single Sr atom on suspended single-layer 1T-SnS₂ with one V_S in the top face was studied in RPBE on r2SCAN+rVV10 geometries (remark: the same calculation in r2SCAN+rVV10 missed its lab check; the highest hop lies on one face, not in the crossing), where its penetration transition-state energy vs. free atom equals -2.71 eV and its ETS for penetration vs. adatom on the pristine sheet equals 0.40 eV.
Within r²SCAN, an O atom (bonded to 2 Ga and 1 Zn; 3.90 Å from the defect) at an O vacancy holding one H (charge +1; as H on metal; the missing O was bonded to 2 In and 2 Zn; nearest metals In at 2.1 Å, In at 2.3 Å, Zn at 2.5 Å, Zn at 3.1 Å and In at 3.7 Å) in amorphous oxide with a metal composition of In:Ga:Zn = 2:1:2 (remark: such values missed their lab check; a learned potential made the glass) is found to have a ¹⁷O quadrupolar coupling constant C_Q of -4.78 MHz and a quadrupolar asymmetry of 0.80.
An O interstitial (Oᵢ) in platinum (Pt) [#225] (most stable site, O next to 4 Pt, O taken from H2O with release of H2) was studied in r2SCAN+rVV10 on rescaled r2SCAN geometries (remark: the same calculation in r2SCAN missed its lab check on heats of solution; run without spin, though r2SCAN would give the crystal moments), where its solution energy without ZPE correction equals 3.92 eV and its energy of solution corrected for zero-point vibrations using r2SCAN frequencies equals 3.72 eV.
Within PBEsol + Landauer transport, the Σ21 (4-21)[11-2] symmetric tilt grain boundary in CsCl-type RuAl (remark: the same calculation in r2SCAN missed its lab check on pure metals' clean boundaries) is found to have a specific resistance (resistance × area) of 1.24 fΩ m², a mean electron reflection probability of 62.5 % and an area-normalized Landauer conductance of 0.5057 ×10¹⁵ S/m².
Within r²SCAN, a Ga atom (bonded to 4 O; to 5 O without the defect; 1.75 Å from the defect) at an O vacancy (charge 0; the missing O was bonded to 2 In and 2 Ga; nearest metals Ga at 1.8 Å, In at 1.8 Å, Ga at 2.2 Å, In at 2.8 Å and Ga at 3.5 Å) in amorphous In-Ga-O with In:Ga = 1:2 (remark: such values missed their lab check; a learned potential made the glass; includes a lasting rearrangement of the glass) is found to have a ⁷¹Ga NMR quadrupolar coupling parameter C_Q of -15.2 MHz and a quadrupolar asymmetry of 0.84.
the gas-phase dissociative electron attachment e⁻ + Si(SiMe3)F2 → SiF2 + SiMe3⁻ was studied in r2SCAN-D4//ωB97X-D3(BJ) (remark: not checked against measurements), where its thermochemical reaction threshold ΔE(0 K) equals 0.88 eV.
Within GGA-PBEsol, wurtzite GaN with Sc on 50% of the cation sites, with the dopants filling whole columns along c (stress-free, Ga24Sc24N48 cell) (remark: not checked against measurements) is found to have an electromechanical coupling coefficient k_t² of 19.6 %.
Within RPBE//r2SCAN+rVV10, the etch step *HfF + HF(g) → *HfF-F + H (on 1 O) (HF splitting its H-F bond; once the site has reacted with 1 HF) on bare a-HfO₂ slab (1.19 nm² cell) (remark: not checked against measurements; one patch of a glass that a learned potential made) is found to have a barrier height measured from the adsorbed state of 0.60 eV, a ΔETS (relative to the separated reactants) of 0.44 eV and an activation barrier in the reverse direction of 0.16 eV.
Within LAK on r2SCAN geometries, an O atom (bonded to 2 In and 1 Ga at 1.81 to 2.08 Å) in amorphous In-Ga-O with In:Ga = 1:5 (defect-free, quenched sample 1) (remark: such values missed their lab check; a learned potential made the glass) is found to have a ¹⁷O quadrupolar coupling constant C_Q of 4.44 MHz.
a ferroelectric Pca2_1 Hf₀.₅Zr₀.₅O₂(001) film sandwiched between Ti-terminated TiN(111) electrodes under short-circuit conditions (8 cation planes thick, ordered alloy, rock-salt TiN strained to fit the film, abrupt single-domain model, polarization counted from cubic fluorite, with 1/2 N added for each outermost cation at its top interface, at the bottom electrode) was studied in PBEsol on r2SCAN+rVV10 geometries (remark: the same calculation in r2SCAN+rVV10 missed its lab check; a band edge is near the Fermi level in r2SCAN+rVV10, so carriers may spill into the film; includes any change in the interface's bonding), where its change in electron Schottky barrier height on polarization reversal (P away from minus toward the electrode) equals 0.28 eV.
Diffusion of interstitial Br in ruthenium (Ru) [#194] (in the slowest direction, along [001]) was studied in r2SCAN + harmonic transition-state theory (remark: not checked against measurements; the small cell strains the interstitial, raising its energy; the small cell strains the saddle, raising its energy; most of the impurity would be trapped at vacancies, so a measured diffusivity would be lower), where its common logarithm of the diffusion constant in m² s⁻¹ at 100 °C equals -19.2, its common logarithm of the diffusion constant in m² s⁻¹ at 400 °C equals -13.4, its common logarithm of the diffusion constant in m² s⁻¹ at 800 °C equals -10.7, its Arrhenius activation energy Ea of diffusion at 400 °C equals 0.97 eV and its log10 D0 (D0 in m²/s, T = 400 °C) equals -6.1.
Within LC-ωPBE-D3(BJ)/SMD//B3LYP-D4 with no outer waters, ligand substitution in aqueous medium ([Hf(C₂H₅NO₂)(OH)₄(H₂O)] + C₂H₅NO₂ ⇄ [Hf(C₂H₄NO₂)₂(OH)₂(H₂O)] + 2 H₂O) (ligand, in any protonation state: glycinate) (remark: not checked against measurements, and ωB97M-V/SMD's mean absolute error on binding constants is 8.1 log units) is found to have a logarithmic equilibrium constant log K at 25 °C of 7.3.
Within CCSD(T)//ωB97X-D3(BJ), dissociative ionization of gaseous SbCl₄ into SbCl₃ + Cl⁺ + 2 e⁻ by electron impact (remark: not checked against measurements) is found to have a thermochemical reaction threshold ΔE(0 K) of 13.73 eV.
an isolated pair of neutral Cd and Ba atoms (lowest electronic state found, the interaction energy over the bare nuclei's repulsion) was studied in scalar-relativistic r2SCAN (remark: not checked against measurements), where its interatomic screening function at 0.8 Å separation equals 0.0153, its interatomic screening function at 0.9 Å separation equals 0.0108, its interatomic screening function at 1 Å separation equals 0.00760, its interatomic screening function at 1.1 Å separation equals 0.00536, its interatomic screening function at 1.2 Å separation equals 0.00384 and its interatomic screening function at 1.3 Å separation equals 0.00279.
Within r2SCAN+rVV10, the reaction Si-O + NH3 → Si-NH2 + H-O of one molecule with one Si-O bond in OSG (SiCOH) with one methyl group per three Si atoms (modeled as Si₃₀C₁₀O₅₅H₃₀) (at one 1.62 Å bond picked as typical, with the attacked Si bonded to 4 O, and the leaving O to 2 Si at an angle of 137° to the bond) (remark: the glass is a bond-switching model) is found to have a ΔE_ZPE (free gas + empty glass → pre-reactive complex) of 0.07 eV, a zero-point energy correction to the transition-state energy relative to the free gas and the empty glass of 0.01 eV and a ΔZPE of reaction (vs. free molecule + bare glass) of 0.09 eV.
the gas-phase reaction Mn(dmamp)2 → Mn(dmamp) + dmamp (dmamp: 1-dimethylamino-2-methyl-2-propoxo) was studied in ωB97M(2)//PBE0-D3(BJ) (remark: not checked against measurements; the functionals disagree widely), where its bond dissociation enthalpy, ΔH_298 equals 432.0 kJ/mol.
a single gas-phase pair of neutral N and Sb atoms (lowest electronic state found, relative to the separate atoms) was studied in scalar-relativistic CCSD(T) (remark: not checked against measurements), where its interatomic potential at 0.45 Å equals 1017.2 eV, its interatomic potential at 0.5 Å equals 755.2 eV, its interatomic potential at 0.6 Å equals 426.9 eV, its interatomic potential at 0.7 Å equals 252.3 eV, its interatomic potential at 0.8 Å equals 155.8 eV and its interatomic potential at 0.9 Å equals 99.52 eV.
The reaction Si-H* + Ru(EtCp)2 → Si-Ru(EtCp)* + EtCpH (Ru(EtCp)2 = bis(ethylcyclopentadienyl)ruthenium) on hydrogen-terminated 4H-SiC(0001) surface with one H bonded to each topmost Si (0.98 nm² cell, gas at 10 Pa) was studied in transition-state theory on optB88-vdW//r2SCAN+rVV10 (remark: r2SCAN+rVV10 missed its lab check on sticking probabilities; a lower path may exist; crowded by its periodic images; on the hexagonally stacked one of this polytype's two terraces; the saddle covers only part of the step; the saddle may be that of another motion), where its Arrhenius activation energy at 250 °C, relative to the adsorbed state equals 3.24 eV and its log10 of the forward rate constant from the adsorbed state (s⁻¹) at 250 °C equals -18.6.
Within transition-state theory with Eckart tunneling on PBE0-D3(BJ)//ωB97X-D3(BJ), the vapor-phase conversion of PtCl₂(CO)₂ into PtHCl₃(CO)₂ via HCl oxidative addition (remark: the same calculation in ωB97M-V missed its lab check on rates; may be far slower at low pressure) is found to have a base-10 logarithm of the limiting high-pressure rate constant k∞ in cm³ molecule⁻¹ s⁻¹ at 100 °C of -40.8, a base-10 logarithm of the limiting high-pressure rate constant k∞ in cm³ molecule⁻¹ s⁻¹ at 200 °C of -35.0, a base-10 logarithm of the limiting high-pressure rate constant k∞ in cm³ molecule⁻¹ s⁻¹ at 300 °C of -31.1 and a base-10 logarithm of the limiting high-pressure rate constant k∞ in cm³ molecule⁻¹ s⁻¹ at 400 °C of -28.4.
an N vacancy close to the Si₃N₄/Al₀.₂₅Ga₀.₇₅N interface for the two polar orientations of Al₀.₂₅Ga₀.₇₅N (3.3 Å into the Al0.25Ga0.75N from interface 2, the N face, (000-1), of Al0.25Ga0.75N against Si3N4, at a site bonded to 1 Al + 3 Ga) was studied in HSE (remark: one site in one model), where its net spin polarization N↑ − N↓ in charge state +1 equals 0.00 Bohr magnetons and its d(Ga–Ga), shortest across the vacancy in the +1 charge state equals 3.01 angstrom.
Within ωB97X-D3(BJ), the pre-reaction complex of the gas-phase insertion MoCl₅ + SiH₂ → Mo(SiH₂Cl)Cl₄ (doublet) is found to have a distance between the Mo and Cl atoms whose bond is broken in the reaction of 2.55 angstrom, a MBO of the Mo–Cl bond that breaks in the reaction of 0.53, a Mo–Si separation for the bond created by the reaction of 3.10 angstrom, a MBO of the Mo–Si bond that forms in the reaction of 0.31, a Si–Cl separation for the bond created by the reaction of 2.19 angstrom and a MBO of the Si–Cl bond that forms in the reaction of 0.80.
Within ωB97M-V/SMD//B3LYP-D4 with no outer waters and a literature proton hydration energy, the formation of [Cu(OH)₃(H₂O)]⁻ from aqueous [Cu(OH)₂(H₂O)₃] with release of H₂O and H⁺ (remark: this method missed its lab check; the method's mean absolute error on like measurements is 4.1 log units) is found to have a −log₁₀ Ka (T = 25 °C) of 9.7 and a ΔrG° at 25 °C of 55.4 kJ/mol.
HI on Si(111) whose top Si atoms each carry one H (coverage 0.87 per nm², intact) was studied in r2SCAN+rVV10 (remark: not checked against measurements), where its E_slab+ads − E_slab − E_ads,free equals -0.13 eV.
the gas-phase dissociative electron attachment e⁻ + SiMe3(nBu) → SiMe2(nBu)⁻ + CH3 was studied in PBE0-D3(BJ)//ωB97X-D3(BJ) (remark: not checked against measurements), where its thermochemical reaction threshold ΔE(0 K) equals 3.00 eV.
Within r2SCAN on r2SCAN+rVV10 geometries, a surface Rh atom (bonded to 9 Rh, and to Cl and Al of the adsorbate; 0.1 Å above the adsorbate-free surface's top heavy atom) beside intact adsorbed AlMeCl2 on clean (111) surface of rhodium (coverage 1.01 per nm²) is found to have an atoms-in-molecules (AIM) charge on Rh in the ground state of 0.02 e and a net Bader charge of the core-ionized rhodium atom, core-hole charge included of -0.09 e.
a Si dangling bond (backed by two Si and one O) with added H near the interface of HfO2/SiO2 on Si(001) (0.6 Å into the Si from interface 1, the upper (001) face of Si against SiO2) was studied in HSE (remark: one site in one model), where its net spin polarization N↑ − N↓ in charge state 0 equals 0.00 Bohr magnetons.
An O atom (neighbours Ga at 1.87 Å (which has 5 O), In at 2.06 Å (5 O), In at 2.22 Å (5 O); 2.8 Å from the defect) at an O vacancy holding two H (charge 0; as two H on metals; the missing O was bonded to 1 In and 2 Ga; nearest metals Ga at 1.6 Å, In at 2.2 Å, Ga at 2.5 Å, Zn at 2.9 Å and Ga at 3.6 Å) in InGaZnO₄ (amorphous, low density, 5.53 g/cm³) was studied in LAK ΔSCF on r2SCAN geometries (remark: not checked against measurements; a learned potential made the glass), where its O 1s chemical shift in binding energy, referenced to the average of all O sites in the defect-free film equals -0.46 eV.
An O atom (bonded to 1 In and 3 Zn; 3.09 Å from the defect) at an O vacancy (charge +2; the missing O was bonded to 1 In and 3 Zn; nearest metals Zn at 1.8 Å, Zn at 2.4 Å, Zn at 2.5 Å, Zn at 2.9 Å and In at 3.2 Å) in amorphous In-Ga-Zn oxide (In:Ga:Zn = 5:1:6) was studied in r²SCAN (remark: not checked against measurements; a learned potential made the glass; without the cell's charged background, about 0.2 eV higher per unit of positive charge; with the core hole its sign may differ), where its initial-state contribution to the O 1s binding energy shift from the average over O atoms in the defect-free film equals 0.37 eV and its initial-state oxygen 1s core-electron binding energy minus that of the same atom without the defect equals -0.06 eV.
Within a collision-limit estimate on r2SCAN-D4//PBE0-D3(BJ), the gas-phase reaction AlEt → Al + Et (remark: not checked against measurements) is found to have a common logarithm of an upper bound on the high-pressure-limit rate constant in s⁻¹ at 200 °C of -10.3, a common logarithm of an upper bound on the high-pressure-limit rate constant in s⁻¹ at 300 °C of -5.6 and a common logarithm of an upper bound on the high-pressure-limit rate constant in s⁻¹ at 400 °C of -2.3.
an isolated pair of neutral As and Mo atoms (lowest electronic state found, relative to the separate atoms) was studied in scalar-relativistic ωB97M-V (remark: not checked against measurements), where its interatomic potential at 0.3 Å equals 8744.2 eV, its interatomic potential at 0.35 Å equals 5866.4 eV, its interatomic potential at 0.4 Å equals 4065.7 eV, its interatomic potential at 0.45 Å equals 2936.3 eV, its interatomic potential at 0.5 Å equals 2151.6 eV and its interatomic potential at 0.6 Å equals 1133.5 eV.
Within r2SCAN+rVV10, BaTiO₃ perovskite with 2 La on Ba sites and 1 barium vacancy per 8 f.u. (lowest arrangement found, stress-free, space group Cm, pseudocubic axes a ≤ b ≤ c) (remark: not checked against measurements; functionals disagree on how polar it is; the cell is polar, so this may be a frozen ferroelectric's response; includes local shifts around the defects) is found to have an ionic polarization P_ion (nominal charges) of 16.7 μC/cm2.
Within a collision-limit estimate on ωB97M-V//PBE0-D3(BJ), the gas-phase reaction TeHCl → TeCl + H (remark: not checked against measurements; spin-orbit coupling is treated only roughly) is found to have a common logarithm of an upper bound on the high-pressure-limit rate constant in s⁻¹ at 200 °C of -12.1, a common logarithm of an upper bound on the high-pressure-limit rate constant in s⁻¹ at 300 °C of -7.3 and a common logarithm of an upper bound on the high-pressure-limit rate constant in s⁻¹ at 400 °C of -3.9.